Formula & System & Method & Remark & Ru-C bond length in the transition state (breaking bond) [Å] & d(C–O) at the transition state for the incipient bond [Å] & Magnitude of the imaginary frequency at the transition state in the rigid-slab approximation [cm⁻¹] & net charge on the adsorbate at the saddle point (Bader partitioning) [e] & Zero-point energy contribution to the forward activation barrier [eV] \\
\hline
reaction Ru(Me-amd)2(CO)2* + O* → Ru(Me-amd)2(CO)* + CO2* on Ru(0001) & Me-amd: N,N'-dimethylacetamidinate & rev-vdW-DF2 & the saddle is only one stage's, and another may be higher; a lower path, on which other bonds change too, may exist; the barrier may be far too high, as the path may not begin at the reactant's lowest pose; DFT didn't follow the whole path & 2.65 & 1.20 & 147 & -0.66 & 0.02 \\